Simulation summary

| Formula | Symmetry | Case | Functional | Remark | Result |
|---|---|---|---|---|---|
| amorphous In-Ga oxide (In:Ga = 2:1) | - | In atom (bonded to 5 O at 2.05 to 2.29 Å), defect-free, quenched sample 8 | r²SCAN with semicore states | such values missed their lab check, which had only other elements; a learned potential made the glass | ¹¹⁵In NQCC (C_Q) -264 MHz |
| α-beryllia | - | point defect V_{O}, total magnetic moment 0 μB for q = +2 and 1 μB for q = +1 | DD-r²SCAN | such barriers missed their lab check, and real ones can be far lower | electron capture barrier from Marcus theory (initial charge state +2) 2.34 eV; hole capture barrier Eb (classical, CCD, initial charge state q = +1) 1.27 eV; Marcus barrier for hole capture in charge state +1 1.17 eV |
| O vacancy with 2 N in place of 2 O beside it near the interface of Al2O3 on Al0.25Ga0.75N(0001) | - | depth 0.8 Å in a-Al2O3 from interface 1 with the Ga face (0001) of Al0.25Ga0.75N | HISS | one site in one model; shallow levels aren't counted | stable charge state at the VBM of Al0.25Ga0.75N 4 e; thermodynamically stable charge state at EF = E_CBM in Al0.25Ga0.75N -2 e |
| corundum (aluminium oxide) | - | point defect N_{i}, total spin moment of 1 μB in the 0 charge state and 0 μB in the -1 charge state, with a metastable structure in the -1 charge state | DFT-r2SCAN | such values missed their lab check | emission bandwidth at 0 K for electron capture by a center of charge 0 0.79 eV; 0 K emission peak width (FWHM) for capture of a VBM hole by the -1 charge state 0.76 eV |
| amorphous Al2O3 on amorphous InGa3Zn2O8 | - | O atom (bonded to 1 H at 1.00 Å and 2 Al at 1.78 to 1.86 Å; bonded to the added H; 1.9 Å into the amorphous Al2O3 from the interface) at an O vacancy with added 2 H (charge +4; 0.4 Å into the amorphous Al2O3 from the interface) in a stack | r²SCAN ΔSCF on HSE06 geometries | atoms' shifts narrowly missed their lab check; one small model of the interface; includes a wider rearrangement of the stack; an unsure alignment; the passivant doesn't stay bonded at the defect | O 1s binding energy shift with respect to the same atom without the defect 2.31 eV |
| one Ni adatom at the triangular-microfaceted B step of the Au(111) surface | - | - | transition-state theory on PBEsol with r²SCAN+rVV10's prefactor | the same calculation in r2SCAN+rVV10 missed its lab check on barriers; the adatom is metastable, as it's lower once it enters or rearranges the surface; only a scale, as the barrier is under 3 kT | terrace hopping rate per path at 250 °C 9.3e+10 s⁻¹; terrace hopping rate per path at 400 °C 1.7e+11 s⁻¹ |
| the first transition state in the aqueous cleavage of the Si-Ge bond of Si(OH)3-Ge(GeH3)3 (a cluster model of SiGe) by F⁻ | - | 3 further explicit waters, etchant at 1 mol/L, associative path; at this point: Si-F forms | ωB97M-V/SMD//B3LYP-D4 | - | WBI of the Si–Ge bond to the leaving group 0.83; IAO charge on the central Si atom 1.61 e; IAO partial charge of the leaving germanium atom -0.23 e; Wiberg bond order of the Si–F bond being formed 0.20 |
| am-Ga2O3 | - | O atom (bonded to 3 Ga; 2.88 Å from the defect) at interstitial H (charge -1; as H on metal; nearest metals Ga at 1.5 Å, Ga at 2.6 Å, Ga at 3.4 Å, Ga at 3.4 Å and Ga at 3.5 Å) | DFT-r2SCAN | not checked against measurements; a learned potential made the glass; usually not the lowest form at this charge; without the cell's charged background, about 0.2 eV higher per unit of positive charge; with the core hole its sign may differ | initial-state O 1s binding energy relative to the average for oxygen in the defect-free film -0.14 eV; initial-state ΔBE(O 1s) vs. the same atom without the defect -0.02 eV |
| O-covered Mo(110) (0.50 ML, threefold sites, 2×1) | - | Hf atom (bonded to 10 C and 2 Cl, and to O of the surface) of intact adsorbed HfCp2Cl2, 0.89 nm⁻² coverage | r²SCAN ΔSCF on r²SCAN+rVV10 geometries | not checked against measurements; less sure for a transition metal in a compound | core-level Hf 4f7/2 binding-energy shift (relative to Hf bonded to 2 Cl and 10 C in gaseous HfCp2Cl2, after adding the adsorbate-free surface's work function) -0.26 eV; initial-state part of the Hf 4f7/2 shift (relative to Hf bonded to 2 Cl and 10 C in gaseous HfCp2Cl2, after adding the adsorbate-free surface's work function) 1.74 eV; final-state (screening) part of the Hf 4f7/2 shift (relative to Hf bonded to 2 Cl and 10 C in gaseous HfCp2Cl2, after adding the adsorbate-free surface's work function) -2.00 eV |
| monoclinic ZrO2 | P21/c | Ca on Zr's site next to Ta on Zr's site, charge 0, spin 1/2, about C1 symmetry, nucleus: Ca with 7 O at 2.25 to 2.41 Å, part of the defect, 2.28 Å from the atom with the most spin | PBEsol on HSE06 geometries | this charge is never the stable one | eQV_zz/h for ⁴³Ca 1.51 MHz; Voronoi spin population of the atom -0.002 electrons |
| ferroelectric orthorhombic hafnium dioxide | - | N_{O}-Sr_{Hf} pair, charge 0, spin 1/2, on the O site with 3 Hf at a mean 2.10 Å, about C1 symmetry, nucleus: Hf with 7 O at 2.02 to 2.34 Å, 2.97 Å from the atom with the most spin | DFT-HSE06 | the electron may be partly the host's own; the isotropic part lacks core polarization | ¹⁷⁷Hf isotropic hyperfine parameter a_iso 10.9 MHz; ¹⁷⁷Hf dipolar HFC A_dip (A∥ = A_iso + 2A_dip) 1.68 MHz |
| bilayer of α-In2Se3-type Ga2Te3 (fourfold side down) sliding from AbBcA BcCaB to AbBcA CaAbC stacking | - | site letters run upward through the stack, cations lowercase and anions uppercase | DFT (LDA) | not checked against measurements; a layer's own planes slip at some shifts, so it may keep its form only by symmetry | lattice const. (fixed to the 1L value) 4.038 Å |